{"compound": "CaGe2O5", "space_group": "Pbam", "system": "C substituting for O (site 3 of 4), 1 in 20", "method": "HSE06 hybrid DFT", "substitution energy [eV]": 7.2}
{"compound": "osmium tetrabromide", "space_group": "Cmmm", "system": "Sb substitutional on Os, substitution level 1/6", "method": "DFT-LDA", "remark": "doubtful: it includes the strain energy of another functional's geometry", "substitution energy [eV]": -1.8}
{"compound": "thortveitite-type yttrium pyrosilicate", "system": "Nb substitutional on Si, substitution level 1/6", "method": "r2SCAN meta-GGA", "substitution energy [eV]": 2.6}
{"compound": "ordered GaP0.625As0.375", "space_group": "P1", "system": "S substitutional on As (site 3 of 3), substitution level 1/6", "method": "BEEF-vdW", "remark": "doubtful: it includes the strain energy of another functional's geometry", "substitution energy [eV]": 0.2}